Computed values

[vdW-DF-C09] Co3Sn4 (space group C2/m), spins ferromagnetic: near-Fermi-level density of states (DOS, window half-width ≈ 0.4 eV) = 0.976 states/eV per atom, degree of spin polarisation around E_F = -18.41 %, largest on-site spin moment = 0.370 Bohr magnetons
[GGA-PBEsol] Co6VSi4 (space group P-6m2), on the lattice of Co6ZrSi4: near-Fermi-level density of states (DOS, window half-width ≈ 0.4 eV) = 1.005 states/eV per atom, degree of spin polarisation around E_F = 23.29 %, largest on-site spin moment = 1.040 Bohr magnetons